DFT results

Formula; System; Method; Remark; Bader effective charge of the struck silicon atom before momentum transfer [e]; Mean Bader charge on the bonded Si neighbors before the kick [e]
Si(111), with one H on each top Si atom, then modified (added H: 5.2 per nm²); recoil ejection of SiH3 from the surface, entire SiH3 fragment knocked perpendicularly away from the surface, initially held by 1 Si–Si bond with its Si atom 0.55 Å lower than the highest atom, lateral cell area 1.15 nm², 0 K; DFT-r2SCAN; Bader's method divides the host's own bonds unreliably; 1.90; -0.06